Simulation summary

compound & symmetry & case & functional & result \\
\hline
bare GaSb(110) & - & reaction In (adatom) + Ga (top layer) → In (top layer) + Ga (adatom) (incorporation of an adatom), 1.58 nm² surface cell & r2SCAN+rVV10 & Bader charge of the In atom (in the top layer) 0.47 e \\
Si$_{2}$CN$_{4}$ & Aea2 & In$_{C}$ center & DFT (r2SCAN) & Bader charge of the In atom (defect charge +2) 1.77 e; Bader charge of the In atom (defect charge +1) 1.55 e; Bader charge of the In atom (defect charge -1) 1.46 e; Bader charge of the In atom (defect charge -2) 0.99 e; Bader charge of the In atom (defect charge -3) 1.31 e \\